## clean molybdenum (110) surface, MoCl5 adsorbed on a full inhibitor layer of methanethiol (bound by MeSH → CH3S* + ½ H2; 7.8 per nm²), less one molecule per cell,, slab cell with a surface area of 1.54 nm²
optB88-vdW//r²SCAN+rVV10 results
remark: not checked against measurements; the adsorbed precursor is ionized, so this holds only at about one per cell
molecular adsorption energy, E(surface + molecule) − E(surface) − E(molecule): -2.31 eV

## GaN in P63mc, wurtzite structure, in biaxial tension in (11-20), equal strains in the plane, free along its normal
DFT-r2SCAN results
ε⊥ at biaxial strain ε∥ = 12%: -3.9 %

## restructured a-Si3N4 with NH2 and NH, one impact of a neutral 35 eV Ar atom, incident along the normal, aimed at a point 0.1 Å from the middle of the widest gap between the top atoms, on a line that passes 1.87 Å from H 2.1 Å below the top and 0.54 Å from N 3.1 Å below the top, slab at 0 K, at the moment of the greatest force on the projectile
r²SCAN molecular dynamics results
remark: one trajectory, not a mean; a learned potential made the glass
F_projectile: 26.9 eV/Å
d(projectile–nearest N): 1.61 Å

## adsorbate-free Ru(0001), N atom (bonded to H, C and N, and to Ru of the surface) of intact adsorbed 1,2,4-triazole, adsorbate coverage of 0.99 per nm²
RPBE ΔSCF on r²SCAN+rVV10 geometries results
remark: not checked against measurements
core-level N 1s binding-energy shift (relative to N bonded to H, C and N in gaseous triazole, after adding the adsorbate-free surface's work function): -2.04 eV

## bcc W(110) after random deposition of 4.4 O atoms/nm² and subsequent annealing, 2-sample average, 114 Å² lateral cell
r²SCAN + Boltzmann transport results
remark: this method missed its lab check
1 - p (0 for a specular surface): 0.563
thickness-normalized surface resistivity contribution, Δρ·t per surface, thick film, current-direction average: 8.18 μΩ cm nm
resistivity increase due to surface scattering times film thickness, per surface, for thick films carrying current along [001]: 10.25 μΩ cm nm
resistivity increase due to surface scattering times film thickness, per surface, for thick films carrying current along [1-10]: 6.12 μΩ cm nm

## reaction Ni(acac)2* → Ni(CH3C(O)CHC(CH2)O)(acac)* + H* on Ni/Si-terminated NiSi(111) precovered with 2.6 H per nm², 1.54 nm² cell, acac: acetylacetonate
rev-vdW-DF2 results
dTS(C-H), breaking bond: 1.62 Å
ν‡ (magnitude of the imaginary frequency, fixed slab): 979 1/cm
net Bader charge of the adsorbate at the transition state: -2.96 e

## C54 TiSi2 in No. 70, interstitial N diffusion, path: the lowest for long-range travel along one line
DFT-r2SCAN results
remark: not checked against measurements
activation energy for migration: 0.92 eV

## glassy SiO2, one H2 molecule, static geometry at the minimum-energy site of one simulation cell, centre 3.04 Å from the closest atom of the guest-free glass, closest contact H···O = 2.75 Å
r²SCAN+rVV10 results
remark: a learned potential made the glass
net Bader charge on the molecule: 0.00 e
intramolecular bond length: 0.747 Å
largest atomic displacement u_max (glass atoms only): 0.03 Å
glass strain energy: 0.00 eV